Calculated properties

* LiAlSi2N4 (Pc, #7), wavelength: 193, thickness: 2000, diameter: 80, bias: 5, gap: HSE06, bands: semilocal: a photodiode's simulation (drift-diffusion, with HSE06's gap and AMSET on r²SCAN's bands) photodetector bandwidth 6.23 GHz, quantum efficiency at a wavelength of 193 nm 1 %, product of 3 dB bandwidth and QE 0.07 GHz, saturation photocurrent density 906.8 A/cm²
* YVGe3 (P63/mmc): r2SCAN meta-GGA current spin polarisation (positive for majority spin) 0.00 %, ωp,min over all directions 0.62 eV, largest principal plasma frequency 1.00 eV, electron mean free path–resistivity product λρ_0 134.0 10⁻¹⁶ Ω m², ρλ along the best axis 112.9 10⁻¹⁶ Ω m², resistivity scaling figure of merit ρ0 × λ (worst axis) 214.3 10⁻¹⁶ Ω m²
* Co4B6O13 (I-43m, #217): r²SCAN+U volumetric mass density 4.02 g/cm³, energy relative to the most stable decomposition products -37 meV/atom
* KCu2Te2 (I4/mmm): r2SCAN meta-GGA ρph(300 K) along the best-conducting direction (r2SCAN) 24.41 μΩ-cm, resistivity anisotropy ρ_max/ρ_min (r2SCAN) 17.59, ρph(77 K) from Ziman's formula with r2SCAN 7.69 μΩ-cm, temperature coefficient of resistivity (TCR) due to electron-phonon scattering at 300 K, calculated with r2SCAN 0.343 % per K, Drude relaxation time at 300 K (r2SCAN) 13.9 fs, unscreened plasma frequency ωp from the r²SCAN functional 3.15 eV
* Bi2Mo3Te3 (C2/m, #12), (40-1) surface plane: r²SCAN+rVV10 specific surface energy 0.30 J/m2
* Li2AgTaTe4 (P2/m, #10): r2SCAN meta-GGA bulk modulus B0 38 GPa
* Cd2Te3O8 (C2), (001) surface: r2SCAN meta-GGA specific surface energy 0.20 J/m2
* NaBaTaNbO5N (P4mm, #99): at 0 K, r²SCAN+rVV10 largest linear electro-optic coefficient at constant strain 61.44 pm/V, maximum clamped electro-optic figure of merit n³r 723.5 pm/V, maximum clamped n³r/ε (ε along the applied field) 11.88 pm/V
* ZnMnS2 (I-42d, #122), (111) surface plane: r2SCAN meta-GGA (remark: may be polar) specific surface energy 0.88 J/m2
* Ba3HfTa2S9 (P63/mmc, #194), (20-21) surface plane: r2SCAN meta-GGA (remark: may be polar) specific surface energy 0.62 J/m2
* Be2Si2C3 (I-4m2, #119): r²SCAN+rVV10 formation enthalpy -0.14 eV atom⁻¹
* Ag4Pd4Au2Po4Te7 (C2/m): r2SCAN meta-GGA formation enthalpy -0.12 eV atom⁻¹
* ScIn17N18 (R3m), (10-10) surface: r²SCAN+rVV10 specific surface energy 1.65 J/m2
* PbCdSiS4 (P212121, #19): r²SCAN+rVV10 volumetric mass density 4.68 g/cm³, energy relative to the most stable decomposition products 11 meV/atom, cohesive energy 3.84 eV atom⁻¹
* Ca4NiO3 (P4mm): DFT-LDA formation enthalpy -2.43 eV atom⁻¹
* CuGaTeSe (Cc, #9), temperature: 300: Boltzmann equation in r²SCAN+rVV10 orientation-averaged phonon thermal conductivity at 300 K from r²SCAN Boltzmann transport calculations 8.98 W m⁻¹ K⁻¹, lattice thermal conductivity along the least conductive direction at 300 K (BTE, r2SCAN) 8.39 W m⁻¹ K⁻¹, κL,max/κL,min at 300 K (r2SCAN, BTE) 1.13, average frequency-normalised phonon linewidth at 300 K (Boltzmann transport, r2SCAN) 1.44 %, proportion of κL due to wave-like phonon tunnelling at 300 K (Boltzmann equation, r2SCAN) 1.05 %
* NiSi3P4 (Pmc21, #26): r2SCAN meta-GGA shear elastic modulus 71 GPa, E-modulus 177 GPa
* ZrCoBi (F-43m), temperature: 900, bands: hse06, carriers: holes, doping: 19: AMSET without the carriers' screening of phonons (r²SCAN's bands fitted to HSE06's, with spin-orbit coupling) μh (AMSET, 900 K) 16 cm²/Vs, AMSET hole mobility along the second-best axis at 900 K 16 cm²/Vs, POP share of the total hole scattering rate at 900 K (pure crystal) 90 %, Fröhlich scattering rate for holes in the pristine material at 900 K 97.6 per ps, hole mobility at p = 10¹⁹ cm⁻³ and 900 K (AMSET) 15 cm²/Vs, σ (p = 10¹⁹ cm⁻³, 900 K, AMSET) 25 S/cm
* Pt4Ge3Sb2Te3 (P1, #1): r²SCAN+rVV10 total magnetic moment per atom 0.00 Bohr magnetons per atom
* SrTa4O11 (P6322), (11-22) surface: r2SCAN meta-GGA specific surface energy 1.27 J/m2
* Bi2Sb2Te3 (R-3m, #166): r²SCAN+rVV10 bulk modulus B0 33 GPa
* GeSe (R-3m, #166), carriers: holes: HSE06 with spin-orbit coupling where it matters, averaged at 300 K, over all directions direction-averaged hole mass from HSE06 0.49 m_e
* KSbS2 (C2/c, #15): r²SCAN+rVV10 volumetric mass density 3.26 g/cm³, energy relative to the most stable decomposition products -24 meV/atom, cohesive energy 3.34 eV atom⁻¹; vs measured: density = 3.26 g/cm³ (monoclinic, X-ray density)
* LaMg2NbN4 (P3121, #152): r2SCAN meta-GGA cell volume per atom 14.7 Å^3/atom
* KBa4Be4V2O6(BO3)4ICl2 (P42nm, #102): DFT (PBEsol) total magnetic moment per atom 0.00 Bohr magnetons per atom
* chalcopyrite CuAlSe2: HSE06 with spin-orbit coupling where it matters effective mass of electrons 0.17 m_e
* LaMn2NTe2 (Imm2, #44): r2SCAN meta-GGA cell volume per atom 25.3 Å^3/atom
* Hf5S8 (R-3m, #166): r2SCAN meta-GGA formation enthalpy -1.80 eV atom⁻¹
* Ra3Sc2IrO9 (P-3m1, #164): r2SCAN meta-GGA bulk modulus B0 117 GPa
* BaLa5In2 (P4/mmm, #123): r2SCAN meta-GGA shear elastic modulus 19 GPa, E-modulus 47 GPa
* Hf2BN (R-3m): r2SCAN meta-GGA formation enthalpy -1.31 eV atom⁻¹
* PbSnSe4 (P4122, #91): r2SCAN meta-GGA volumetric mass density 6.21 g/cm³, energy relative to the most stable decomposition products 176 meV/atom, cohesive energy 2.96 eV atom⁻¹